DFT results

1. RbCuHfS3 in Cmcm, No. 63: DFT-HSE06 magnetic moment 0.00 μB/atom
2. BeSi4O9 in C2, No. 5: DFT-HSE06 theoretical band gap Eg 7.55 eV